Calculated properties

formula	symmetry	case	functional	remark	surface energy per unit area [J m-2]
Ta5GaSn2	I4/mcm	(110) surface plane	r2SCAN meta-GGA	-	1.90
Sc5GeSe5	C2/m	(001) surface plane	r2SCAN meta-GGA	-	0.72
Cd5Te4S	P3m1	(11-20) surface plane	r2SCAN+rVV10	-	0.32
PrAu2In4	Pnma	(111) surface	r2SCAN meta-GGA	perhaps lowered by a distortion	0.86